DFT results

Within HSE06, Mn₃FeCo₂Ni₆ (space group Pmm2, #25) is found to have a net magnetization of 1.80 μB per atom.
Ga₄Al₃SbAs₆ (space group R3m, #160) was studied in TASK, where its theoretical energy gap equals 0.74 eV.
Mn₅Fe (space group Cm, #8) was studied in MEAM (force field), where its bulk modulus K equals 141 GPa.
Within BEEF-vdW, IrGe2 (space group Fm-3m) is found to have a theoretical energy gap of 0.00 eV.
Within LDA, TlHgBr₃ (space group Pm-3m, #221) is found to have a DOS near E_F (about ±0.2 eV) of 0.166 states/eV per atom.
Within GW (G₀W₀@r2SCAN), HgI₂ (space group C2/m, #12) (keeping the CdI₂ lattice) is found to have a theoretical energy gap of 2.04 eV. In the lab, unstrained HgI2 (alpha, tetragonal) shows a band gap of 2.13 eV.
Within HSE06, Ga2AlAs3 (space group Cmc21) (Cmc21 order with 33% unlike pairs) is found to have a theoretical minimum direct band gap of 1.714 eV.
Within SCAN, Cs₂PbZn₂S₄ (space group C2/m, #12) (remark: doubtful: it includes the strain energy of another functional's geometry) is found to have a formation energy per atom of -1.06 eV per atom.